- Zn$_{2}$SnSiO$_{6}$ in R3, #146: DFT (r2SCAN) mean electron effective mass 0.27 electron masses
- Ga$_{2}$Se$_{2}$Te in I4$_{1}$md, #109, (001) plane strained biaxially by +1.5%, remaining dimensions unchanged: DFT (PBEsol) (remark: doubtful) mean electron effective mass 0.38 electron masses
- HfZrAsP in P$\bar{6}$m2, #187: TM volume 19 Å³ per atom
- Ti$_{3}$Ir$_{4}$ in I4/mmm, #139: DFT (PBEsol) formation energy -0.5 eV per atom
- MgNb2S4 in Pnnm: MN15 theoretical smallest direct gap 2.962 eV
- GaAl4P4As in R3m, +1.2% shear strain between [0001] and [11-20]: DFT (r2SCAN) hole mass (harmonic mean over directions) 0.355 m_e, median energy of the optical transitions 5.094 eV, energy relative to the unstrained cell 0.428 meV/atom, shear stress 0.546 GPa
- Hf$_{3}$Zr$_{2}$WN$_{6}$ in P3m1, #156: WC density of states within about 0.4 eV of the Fermi level 0.372 states/eV per atom
- CdBi2S4 in R-3m: LDA (VWN) theoretical band gap 0.9 eV
- LaPdAl5 in P4/mmm: LDA (VWN) density of states within about 0.2 eV of the Fermi level 0.421 states/eV per atom
- FeCo8 in I4/mmm, +1% uniaxial strain along [110]: DFT (PBEsol) volume 11 Å³ per atom
- SnGeSTe in Pm, -1.5% uniaxial strain along [010]: hybrid DFT (HSE06) theoretical band gap 0.7 eV
- C4H12Br4FeP in F-43m, +2% biaxial strain in the (001) plane: DSH net magnetic moment 0.2 μB per atom
- TlNiInF6 in P312: PBEsol+SOC largest spin moment on one atom 1.660 μB, largest orbital moment on one atom, in size 0.163 μB
- HfSi$_{3}$C$_{4}$ in P$\bar{4}$3m, #215, Imm2 ordered phase, 50% dissimilar pairs: hybrid DFT (HSE06) formation energy -0.1 eV per atom
- C8H26Al2N4 in P-1, at 1.5 GPa: GLLB-SC mean electron effective mass 1.14 electron masses
- GeTe$_{5}$ in Cmcm, #63: DFT (r2SCAN) (remark: doubtful: it includes the strain energy of another functional's geometry) formation energy 0.2 eV per atom